DFT results

LDA run on Np₂NSb (space group No. 166), (11-20) slab, 10.0 Å thick finished: vacuum work function = 3.29 eV
HSE06+D3 run on ZrPt₂S₂Se₄ (space group No. 8) finished: volume per atom = 21.9 Å^3/atom